Calculated properties

The ligand transfer F* + AlCl(CH3)2 → CH3* + AlFCl(CH3), which hands CH3 to a top Sc atom (originally bonded to 6 F) on ScF3(100) (6-fold coordinated site) (1.62 nm² slab cell) was studied in RPBE//r2SCAN+rVV10 (remark: r2SCAN+rVV10 missed its lab check on barriers; a higher saddle may lie on the way; a more strongly bound state lies off this path), where its overall activation energy with desorption included, taken as the largest climb from any state to a later one equals 1.60 eV. The reaction N-H* + WF6 → N-WF5* + HF (first ligand exchange) on NH-terminated TiN(111) with NH at every N site of the next layer (in-plane supercell area 0.93 nm²) was studied in rev-vdW-DF2//r2SCAN+rVV10 (remark: r2SCAN+rVV10 missed its lab check on barriers; a higher saddle may lie on the way; a lower path may exist; the path ends above the lowest product, and the step's own rise may be far lower), where its overall reaction barrier, maximum energy rise from any state to a subsequent state, including product desorption equals 1.98 eV. inward diffusion of S at the Nb(110) surface (1.6 S atoms/nm², from its most stable site on the surface to that up to 2.15 Å deep) was studied in rev-vdW-DF2 (remark: not checked against measurements), where its ZPE-uncorrected overall barrier equals 2.74 eV, its zero-point vibrational energy (ZPVE) correction to the barrier height equals 0 eV and its pre-exponential factor at 300 °C equals 2.3e+12 s⁻¹. The ligand transfer Cl* + Si(CH3)3(NMe2) → NMe2* + SiCl(CH3)3, which hands NMe2 to a top Mg atom (originally bonded to 5 Cl) on MgCl2(10-14) (1.56 nm² cell) was studied in HSE06-D3(BJ)//r2SCAN+rVV10 (remark: r2SCAN+rVV10 missed its lab check on barriers; includes a rearrangement after desorption), where its overall activation energy with desorption included, taken as the largest climb from any state to a later one equals 2.30 eV. Within RPBE//r2SCAN+rVV10, the reaction O-H* + HfCl4 → O-HfCl3* + HCl (first ligand exchange) on chlorinated α-Al2O3(0001) surface: 5.1 terminal Cl per nm², 5.1 bridging OH per nm² (A_cell = 1.37 nm²) (remark: r2SCAN+rVV10 missed its lab check on barriers; includes a rearrangement after desorption) is found to have an effective barrier with desorption included (largest climb from any state to a later one along the reaction path) of 3.91 eV. The ligand transfer F* + SiBr4 → Br* + SiFBr3, which hands Br to a top Al atom (originally bonded to 5 F) on 5-fold site of α-AlF3(01-12) (1.92 nm² slab cell) was studied in RPBE//r2SCAN+rVV10 (remark: r2SCAN+rVV10 missed its lab check on barriers; a more strongly bound state lies off this path; the ligand ends on another atom), where its overall activation energy with desorption included, taken as the largest climb from any state to a later one equals 1.24 eV. Within BEEF-vdW on rescaled rev-vdW-DF2 geometries, inward hopping of Cl at the Ru (0001) facet (1.7 Cl nm⁻², incorporation from the most stable surface site into the most stable subsurface site (2.15–4.3 Å deep)) (remark: not checked against measurements; the saddle leads to a state with a displaced host atom) is found to have a ZPE-uncorrected overall barrier of 8.90 eV. Within HSE06-D3(BJ)//r2SCAN+rVV10, the ligand transfer F* + In(CH3)3 → CH3* + InF(CH3)2, which hands CH3 to a top Mg atom (originally bonded to 5 F) on MgF2(110) (1.58 nm² cell) (remark: r2SCAN+rVV10 missed its lab check on barriers; a higher saddle may lie on the way; no saddle was found; the ligand ends on another atom) is found to have an overall activation energy with desorption included, taken as the largest climb from any state to a later one of 2.85 eV. Within ωB97M-V//r2SCAN+rVV10, the ligand transfer F* + SiCl(CH3)3 → Cl* + SiF(CH3)3, which hands Cl to a top Hf atom (originally bonded to 5 F and 1 O) on a-HfO2 surface, F surface density 6.7 nm⁻² (1.19 nm² slab cell) (remark: r2SCAN+rVV10 missed its lab check on barriers; a more strongly bound state lies off this path; one patch of a glass that a learned potential made; the barrier may be largely the molecule's release from another site; the surface is metastable, as it has a lower form) is found to have an overall activation energy with desorption included, taken as the largest climb from any state to a later one of 0.94 eV. The reaction Cl(g) + H* → HCl(g) (abstraction by a radical) at a surface Sn atom next to Ge on hydrogen-passivated germanium (001) surface with 2×1 periodicity (in-plane supercell area 2.56 nm²) was studied in HSE06-D3(BJ)//r2SCAN+rVV10 with a CCSD(T) cluster correction (remark: r2SCAN+rVV10 missed its lab check on barriers; no saddle was found), where its overall reaction barrier, maximum energy rise from any state to a subsequent state, including product desorption equals 0.18 eV. Within r2SCAN+rVV10 on rescaled rev-vdW-DF2 geometries, indiffusion of atomic phosphorus at the cobalt/silicon-terminated CoSi2(110) surface (P coverage 1.2 atoms/nm², from the most stable surface site to the most stable subsurface site up to 2.15 Å deep) (remark: not checked against measurements; the saddle leads to a state with a displaced host atom) is found to have a ZPE-uncorrected overall barrier of 3.90 eV. H diffusion into the Al-terminated NiAl(100) surface (7 H adatoms per cell (10.6 per nm²), the least tightly bound one going from its lowest-energy adsorbed state to its lowest-energy absorbed state up to 2.15 Å deep, the rest staying on the surface) was studied in RPBE on rescaled rev-vdW-DF2 geometries (remark: not checked against measurements), where its ZPE-uncorrected overall barrier equals 0.67 eV. Within HSE06-D3(BJ)//r2SCAN+rVV10, the ligand transfer F* + SiCl3(CH3) → Cl* + SiFCl2(CH3), which hands Cl to a top Li atom (originally bonded to 5 F) on (100) surface of LiF (1.18 nm² slab cell) (remark: r2SCAN+rVV10 missed its lab check on barriers; a lower path may exist; the product has a lower form) is found to have an overall activation energy with desorption included, taken as the largest climb from any state to a later one of 1.99 eV. Within BEEF-vdW on rescaled rev-vdW-DF2 geometries, outward transport of oxygen atoms at the ZrSi2 (021) facet terminated by silicon (c < a < b, 1.6 O nm⁻², lowest-energy site ≤ 2.58 Å deep to lowest-energy surface site) (remark: not checked against measurements; a lower route may have been missed) is found to have a ZPE-uncorrected overall barrier of 0.89 eV. The ligand transfer F* + BCl3 → Cl* + BFCl2, which hands Cl to a top Cd atom (originally bonded to 7 F) on (111) surface of CdF2 (1.50 nm² slab cell) was studied in ωB97M-V//r2SCAN+rVV10 (remark: r2SCAN+rVV10 missed its lab check on barriers; a barrierless path may exist; a more strongly bound state lies off this path; the saddle may be that of another motion), where its overall activation energy with desorption included, taken as the largest climb from any state to a later one equals 0.31 eV. Within RPBE//r2SCAN+rVV10, the ligand transfer F* + TiBr4 → Br* + TiFBr3, which hands Br to a top Zr atom (originally bonded to 6 F) on β-ZrF4(100) (1.54 nm² cell) (remark: r2SCAN+rVV10 missed its lab check on barriers; a higher saddle may lie on the way; a more strongly bound state lies off this path; the saddle may be that of another motion) is found to have an overall activation energy with desorption included, taken as the largest climb from any state to a later one of 1.10 eV. Within r2SCAN+rVV10 on rescaled rev-vdW-DF2 geometries, C diffusion into the Al-terminated Al3Ti(110) surface (C coverage 1.4 atoms/nm², from the most stable surface site to the most stable subsurface site up to 2.15 Å deep) (remark: not checked against measurements) is found to have a ZPE-uncorrected overall barrier of 0.57 eV. Within r2SCAN+rVV10 on rescaled rev-vdW-DF2 geometries, P diffusion into the Si-terminated TaSi2(10-12) surface (P coverage 1.0 atoms/nm², from the most stable surface site to the most stable subsurface site up to 2.15 Å deep) (remark: not checked against measurements) is found to have a ZPE-uncorrected overall barrier of 4.63 eV. Within BEEF-vdW on rescaled rev-vdW-DF2 geometries, inward diffusion of S at the Si/Ti-terminated Ti5Si3(0001) surface (2.1 S atoms/nm², from its most stable site up to 2.15 Å deep to that 2.15 to 4.3 Å deep) (remark: not checked against measurements) is found to have a ZPE-uncorrected overall barrier of 3.55 eV. Within RPBE//r2SCAN+rVV10, the etch step *Zn + *OH + HF(g) + NH3(g) → *Zn-F + H2O(g) + NH3(g) (HF turning OH into H2O, with NH3 as the proton's relay, with its F going to Zn) on amorphous InGaZnO4 surface with 6.9 OH nm⁻² (1.16 nm² slab cell) (remark: not checked against measurements; a better way to the gas may need less; a higher saddle may lie on the way; one patch of a glass that a learned potential made; the saddle covers only a later part of the step; the surface is metastable, as it has a lower form) is found to have an overall activation energy with desorption included, taken as the largest climb from any state to a later one of 1.19 eV. Within r2SCAN+rVV10 on rescaled rev-vdW-DF2 geometries, inward diffusion of N at the Rh(100) surface (the most weakly bound atom of an adsorbed layer of 5.2 N atoms/nm² (3 per cell), with the others left on the surface, from its most stable site on the surface to that up to 2.15 Å deep) (remark: not checked against measurements) is found to have a ZPE-uncorrected overall barrier of 1.49 eV. Within HSE06-D3(BJ)//r2SCAN+rVV10, the etch step *ZrF4 + *O + HF(g) + HF(g) → *ZrF4-F + *O-H + HF(g) (HF splitting its H-F bond over ZrF4 and O, with a second HF as the proton's relay) on fluorinated (-111) surface of monoclinic ZrO2 (18.0 F per nm²) (before the step the site Zr has bonds of 1.97, 1.99 and 2.24 (to O) and 2.02, 2.07, 2.16 and 2.36 Å (to F), 1.33 nm² slab cell) (remark: not checked against measurements; a better way to the gas may need less; the surface is metastable, as it has a lower form) is found to have an effective barrier (largest energy rise from an earlier to a later state along the pathway, including desorption) of 1.66 eV. Within RPBE//r2SCAN+rVV10, the reaction O-H* + SiMe2(NMe2)2 → O-SiMe2(NMe2)* + HNMe2 (first ligand exchange) on amorphous SiO2 with 4.1 OH per nm² (1.45 nm² cell) (remark: r2SCAN+rVV10 missed its lab check on barriers; a higher saddle may lie on the way; one patch of a glass that a learned potential made; other bonds change too; the path ends above the lowest product, and the step's own rise may be far lower; the saddle covers only a later part of the step) is found to have an overall reaction barrier, maximum energy rise from any state to a subsequent state, including product desorption of 1.31 eV. The reaction N-H* + N-AlCl2* → (N)2AlCl* + HCl (later ligand exchange; following N-H* + AlCl3 → N-AlCl2* + HCl; the grafted Al is bonded to one N and two NH2 of the surface) on NH2/H-terminated AlN(10-10), with one NH2 per surface Al and one H per surface N (in-plane supercell area 0.93 nm²) was studied in HSE06-D3(BJ)//r2SCAN+rVV10 (remark: r2SCAN+rVV10 missed its lab check on barriers; may be largely strain; other bonds change too; the path ends above the lowest product, and the step's own rise may be far lower; the saddle may be that of another motion), where its overall reaction barrier, maximum energy rise from any state to a subsequent state, including product desorption equals 3.25 eV. Within rev-vdW-DF2, near-surface P out-diffusion in Pt(111) (2.1 at./nm² of P, subsurface-to-surface migration between the most stable sites, starting depth up to 2.15 Å) (remark: not checked against measurements; the highest saddle may be that of a move along the surface) is found to have a ZPE-uncorrected overall barrier of 0.42 eV, a zero-point vibrational energy (ZPVE) correction to the barrier height of -0.02 eV and a pre-exponential factor at 300 °C of 6.6e+12 s⁻¹. Within RPBE on rescaled rev-vdW-DF2 geometries, N in-diffusion at the Al-terminated (110) surface of γ-TiAl (indices of the four-atom cell, 1.5 N atoms/nm², from its most stable site up to 2.15 Å deep to that 2.15 to 5 Å deep) (remark: not checked against measurements) is found to have a ZPE-uncorrected overall barrier of 2.28 eV. Within r2SCAN+rVV10 on rescaled rev-vdW-DF2 geometries, outward diffusion of O at the Si-terminated C49-TiSi2(021) surface (axes a < c < b, the most weakly bound atom of an adsorbed layer of 4.9 O atoms/nm² (4 per cell), with the others left on the surface, from its most stable site 2.37 to 4.73 Å deep to that up to 2.37 Å deep) (remark: not checked against measurements; the real surface would probably be partly covered by its own adatoms) is found to have a ZPE-uncorrected overall barrier of 0.65 eV. Within HSE06-D3(BJ)//r2SCAN+rVV10, the etch step (*Si)SiCl3 + F(g) → *Si• + SiCl3F(g) (F• breaking the last Si-Si back bond; once the site has reacted with 2 Cl2) on Cl-terminated Si(100)-(2×1), one Cl per dimer atom (1.18 nm² slab cell) (remark: this method missed its lab check on barriers; includes the strain of a crowded layer; no saddle was found; semilocal DFT tends to lower or remove radicals' barriers) is found to have an overall activation energy with desorption included, taken as the largest climb from any state to a later one of 0.39 eV.